We ran DD-r²SCAN on a missing Sc atom in bixbyite Sc2O3 (Sc site surrounded by 6 O atoms averaging 2.12 Å away, m_tot(q = -2) = 1 μB, m_tot(q = -3) = 0 μB) (remark: one charge is never the lowest (negative U)) and found that its mass-weighted displacement ΔQ between charge states -2 and -3 is 1.95 amu^½ Å and its maximum atomic displacement between charge states -2 and -3 is 0.16 Å.

When an O atom (neighbours Ga at 1.81 Å (which has 4 O), Ga at 1.87 Å (4 O), Ga at 1.92 Å (5 O)) in a-Ga-Zn-O (cation ratio Ga:Zn = 2:1) (pristine, quenched model 7) is calculated with HSE06 ΔSCF on r²SCAN geometries (remark: not checked against measurements; a learned potential made the glass), the core-electron binding energy shift ΔCEBE of O 1s from the O mean in the defect-free film is -0.05 eV.

We ran HSE06 on a Pt interstitial in corundum (Al2O3) (net magnetization 1 μB (q = +1), 0 μB (q = 0)) (remark: such values missed their lab check) and found that its reorganisation energy λ for q = +1, starting at the q = 0 equilibrium geometry is 1.93 eV and its reorganisation energy λ for q = 0, starting at the q = +1 equilibrium geometry is 2.00 eV.

We ran r²SCAN+rVV10 on the reaction Si-H* + Cu(hfac)2 → Si-Cu(hfac)* + Hhfac (ligand exchange on a hydrogen-ended surface) on Si(100)-(2×1):H, one H per surface dimer atom (periodic surface cell, 1.18 nm²) (remark: not checked against measurements; crowded by its periodic images) and found that its Ea (relative to the adsorbed state) is 1.20 eV, its transition state energy with respect to the isolated reactants is 0.34 eV and its ΔE‡_rev (adsorbed products) is 0.62 eV.

We ran r²SCAN+rVV10 on a surface Hf atom (bonded to 7 O; 1.8 Å below the adsorbate-free surface's top heavy atom) beside intact adsorbed NbCl5 on monoclinic HfO2(-111) hydroxylated to 2.3 bridged and 2.3 terminal OH groups/nm² (adsorbed at a surface density of 0.76 × 10¹⁴ per cm²) (remark: a bond of the surface opens) and found that its smallest bonded Hf–O distance is 2.05 Å and its maximum Hf–O bond length is 2.26 Å.

When the gas-phase protolysis SiHCl(CH3)2 + HCl → SiHCl2CH3 + CH4 is calculated with transition-state theory with Eckart tunneling on PW6B95-D3(BJ)//ωB97X-D3(BJ) (remark: the same calculation in ωB97M-V missed its lab check on rates), the log₁₀[k∞(100 °C)/(cm³ molec⁻¹ s⁻¹)] is -34.4, the log₁₀[k∞(200 °C)/(cm³ molec⁻¹ s⁻¹)] is -29.9, the log₁₀[k∞(300 °C)/(cm³ molec⁻¹ s⁻¹)] is -27.0 and the log₁₀[k∞(400 °C)/(cm³ molec⁻¹ s⁻¹)] is -24.9.

When a C atom (bonded to N and 2 C, and to La of the surface) of intact adsorbed aniline on clean (0001) surface of hexagonal La2O3 (adsorbed at a surface density of 0.83 × 10¹⁴ per cm²) is calculated with r²SCAN ΔSCF on r²SCAN+rVV10 geometries (remark: its lab check passed, but had no case like this; a little less sure, as it converged slowly), the C 1s binding energy (referenced to the vacuum level of the adsorbate-free surface, calibrated to one measured line) is 290.95 eV.

When the gas-phase oxidative addition of CH3CH2I to IrCl3 to form Ir(C2H5)Cl3I is calculated with CCSD(T)//ωB97X-D3(BJ) (remark: the same calculation in ωB97M-V missed its lab check on activation energies; strong spin-orbit coupling is left out; backside and radical paths weren't searched; its basis overbinds saddles with such heavy atoms, so the barrier is probably too low), the transition-state enthalpy relative to the separated reactants at 298 K for the triplet pathway is 4.1 kJ/mol.